Cu$_{2}$TeI$_{3}$Br$_{3}$ (No. 1) | HSE06+D3(BJ) | shear modulus (Hill average) 9.94 GPa | Young's modulus (Hill average) 25.64 GPa | Poisson's ratio (Hill average) 0.290